Simulation summary

When the reaction OH* + aniline → NHPh* + H2O on Si0.5Ge0.5(100), with OH on each dimer's Si and H on its Ge, on alternate sides of the row (1.22 nm² cell) is calculated with r2SCAN+rVV10 (remark: one random arrangement of the alloy), the H–O separation at the saddle point for the bond that forms is 1.48 Å, the Si–N separation at the saddle point for the bond that forms is 1.93 Å, the N–H separation at the saddle point for the bond that breaks is 1.11 Å, the Si–O separation at the saddle point for the bond that breaks is 2.30 Å and the lower bound on ν_imag of the transition state is 319 cm^-1.
We ran r2SCAN+rVV10 on the reaction C2F3O2* + H2O → CF3COOH + OH* at a full inhibitor layer of CF3COOH (bound by CF3COOH + NH2* → C2O2F3* + NH3; 3.4 per nm²) on amorphous Si3N4, surface groups: 4.3 NH2/nm² + 4.3 NH/nm² (1.16 nm² cell) (remark: one patch of a glass that a learned potential made; the slab has a lower form) and found that its H–O separation at the saddle point for the bond that forms is 1.21 Å, its O–Si separation at the saddle point for the bond that forms is 1.76 Å, its O–H separation at the saddle point for the bond that breaks is 1.19 Å, its O–Si separation at the saddle point for the bond that breaks is 1.97 Å, its lower bound on ν_imag of the transition state is 278 cm^-1 and its zero-point correction to the TS energy referenced to the separated reactants is 0.04 eV.
We ran r2SCAN+rVV10 on the reaction AlMe3 → C3H8Al* + H* (by C-H scission; AlMe3 = trimethylaluminium) on Cu2O(100) with a bridging OH density of 5.6 nm⁻², as a model of the native oxide on Cu (1.43 nm² cell) and found that its H–O separation at the saddle point for the bond that forms is 1.16 Å, its C–Cu separation at the saddle point for the bond that forms is 1.91 Å, its C–H separation at the saddle point for the bond that breaks is 1.49 Å and its lower bound on ν_imag of the transition state is 957 cm^-1.
We ran r2SCAN+rVV10 on the reaction C2H3O2* + H2O → AcOH + OH* at a full inhibitor layer of acetic acid (bound by AcOH + OH* → C2H3O2* + H2O; 4.5 per nm²) on monoclinic ZrO2(-111), hydroxylated (4.5 bridging OH per nm²) (1.33 nm² cell) (remark: the saddle may be that of another motion) and found that its H–O separation at the saddle point for the bond that forms is 0.98 Å, its O–Zr separation at the saddle point for the bond that forms is 2.05 Å, its O–H separation at the saddle point for the bond that breaks is 2.82 Å, its shorter of the two scissile oxygen–zirconium bond distances at the transition state is 2.38 Å, its oxygen–zirconium distance in the transition state for the longer of the two such bonds broken in the reaction is 4.56 Å and its lower bound on ν_imag of the transition state is 104 cm^-1.
When the reaction aniline → NHPh* + H* (by N-H scission, opening one of the surface's Si-O bonds) on amorphous SiO2 with 4.1 OH per nm² (1.45 nm² cell) is calculated with r2SCAN+rVV10 (remark: one patch of a glass that a learned potential made; the slab has a lower form), the H–O separation at the saddle point for the bond that forms is 1.60 Å, the N–Si separation at the saddle point for the bond that forms is 1.85 Å, the N–H separation at the saddle point for the bond that breaks is 1.06 Å, the O–Si separation at the saddle point for the bond that breaks is 2.39 Å and the lower bound on ν_imag of the transition state is 231 cm^-1.
When the reaction aniline → C6H6N* + H* (by C-H scission, with the H going to the surface's O) on O-precovered W(110) (θ = 0.5 ML, threefold hollows, 2×1 structure) (1.13 nm² cell) is calculated with r2SCAN+rVV10, the H–O separation at the saddle point for the bond that forms is 1.15 Å, the C–H separation at the saddle point for the bond that breaks is 1.50 Å and the lower bound on ν_imag of the transition state is 935 cm^-1.
When the reaction C5H7O2* + H2 → Hacac + H* at a full inhibitor layer of acetylacetone (enol) (bound by Hacac → C5H7O2* + ½ H2; 2.7 per nm²) on clean Cu(111) surface (1.48 nm² cell) is calculated with r2SCAN+rVV10, the H–O separation at the saddle point for the bond that forms is 1.26 Å, the interatomic H–H distance at the TS for a bond that breaks is 0.99 Å, the smallest of the 4 scissile oxygen–copper bond distances at the transition state is 2.02 Å, the longest oxygen–copper distance in the transition state among the 4 such bonds broken in the reaction is 3.10 Å, the lower bound on ν_imag of the transition state is 923 cm^-1 and the zero-point correction to the TS energy referenced to the separated reactants is 0.07 eV.
We ran r2SCAN+rVV10 on the reaction MoO2Cl* + H2 → MoHOCl(OH)* on amorphous Ta2O5 (4.7 OH per nm²) that has undergone O-H* + MoO2Cl2 → O-MoO2Cl* + HCl (1.27 nm² cell) (remark: one patch of a glass that a learned potential made; the precursor's own reaction is doubtful; the reference surface relaxed to a lower form; the slab has a lower form) and found that its H–O separation at the saddle point for the bond that forms is 1.27 Å, its Mo–H separation at the saddle point for the bond that forms is 1.92 Å, its interatomic H–H distance at the TS for a bond that breaks is 1.02 Å and its lower bound on ν_imag of the transition state is 1470 cm^-1.
We ran r2SCAN+rVV10 on the reaction O-H* + Ti(OiPr)4 → O-Ti(OiPr)3* + iPrOH (first ligand exchange) on Ge(100)-(2×1), with one OH and one H on each dimer, and every OH on the same side of the row (1.28 nm² cell) (remark: crowded by its periodic images) and found that its R(H-O) in the transition-state geometry, new bond is 1.19 Å, its R(Ti-O) in the transition-state geometry, new bond is 2.11 Å, its R(O-H) in the transition-state geometry, bond broken is 1.22 Å, its R(Ti-O) in the transition-state geometry, bond broken is 2.02 Å and its lower bound on the magnitude of the imaginary frequency at the transition state is 931 cm^-1.
When the reaction C5HF6O2* + H2 → Hhfac + H* at a full inhibitor layer of hexafluoroacetylacetone (enol) (bound by Hhfac → C5HO2F6* + ½ H2; 2.5 per nm²) on clean Ru(0001) surface (1.57 nm² cell) is calculated with r2SCAN+rVV10, the H–O separation at the saddle point for the bond that forms is 1.44 Å, the interatomic H–H distance at the TS for a bond that breaks is 0.94 Å and the lower bound on ν_imag of the transition state is 811 cm^-1.
We ran r2SCAN+rVV10 on the reaction PhSH → SPh* + H* (by S-H scission; PhSH = benzenethiol) on amorphous HfO2 with 6.7 OH per nm² (1.19 nm² cell) (remark: one patch of a glass that a learned potential made) and found that its H–O separation at the saddle point for the bond that forms is 1.32 Å, its S–Hf separation at the saddle point for the bond that forms is 2.77 Å, its S–H separation at the saddle point for the bond that breaks is 1.55 Å and its lower bound on ν_imag of the transition state is 441 cm^-1.
When the reaction C5HF6O2* + H2 → Hhfac + H* at a full inhibitor layer of hexafluoroacetylacetone (enol) (bound by Hhfac + OH* → C5HO2F6* + H2O; 2.7 per nm²) on amorphous Al2O3 with 7.2 OH per nm² (1.11 nm² cell) is calculated with r2SCAN+rVV10 (remark: one patch of a glass that a learned potential made; the slab has a lower form), the H–O separation at the saddle point for the bond that forms is 1.21 Å, the H–Al separation at the saddle point for the bond that forms is 1.67 Å, the interatomic H–H distance at the TS for a bond that breaks is 0.97 Å, the O–Al separation at the saddle point for the bond that breaks is 3.16 Å, the lower bound on ν_imag of the transition state is 140 cm^-1 and the zero-point correction to the TS energy referenced to the separated reactants is 0.17 eV.
We ran r2SCAN+rVV10 on the reaction N-H* + RuO4 → N* and (RuO4·H)* on TiN(111), with a full layer of NH in the places of the next N (0.93 nm² cell) and found that its H–O separation at the saddle point for the bond that forms is 1.27 Å, its N–H separation at the saddle point for the bond that breaks is 1.23 Å and its lower bound on ν_imag of the transition state is 1199 cm^-1.
When the reaction aniline → C6H6N* + H* (by C-H scission) on pristine RuO2(110) (1.18 nm² cell) is calculated with r2SCAN+rVV10 (remark: r2SCAN+rVV10's magnetism here may be an artefact), the H–O separation at the saddle point for the bond that forms is 1.24 Å, the C–H separation at the saddle point for the bond that breaks is 1.40 Å and the lower bound on ν_imag of the transition state is 1359 cm^-1.
We ran r2SCAN+rVV10 on the reaction OH* + Hacac → acac* + H2O (Hacac = acetylacetone (enol)) on amorphous MoO3 with 4.1 OH per nm² (a model of molybdenum's native oxide) (1.46 nm² cell) (remark: one patch of a glass that a learned potential made) and found that its H–O separation at the saddle point for the bond that forms is 1.21 Å, its Mo–O separation at the saddle point for the bond that forms is 1.93 Å, its O–H separation at the saddle point for the bond that breaks is 1.19 Å, its Mo–O separation at the saddle point for the bond that breaks is 2.07 Å, its lower bound on ν_imag of the transition state is 433 cm^-1 and its zero-point correction to the TS energy referenced to the separated reactants is -0.04 eV.
When the reaction O-H* + HfCp(OMe)3 → O-Hf(C5H5)(OMe)2* + MeOH (HfCp(OMe)3 = (cyclopentadienyl)trimethoxohafnium) on a-TiO2 slab with 4.1 surface OH per nm² (1.46 nm² cell) is calculated with r2SCAN+rVV10 (remark: one patch of a glass that a learned potential made), the H–O separation at the saddle point for the bond that forms is 1.26 Å, the Hf–O separation at the saddle point for the bond that forms is 2.26 Å, the O–H separation at the saddle point for the bond that breaks is 1.18 Å and the lower bound on ν_imag of the transition state is 1024 cm^-1.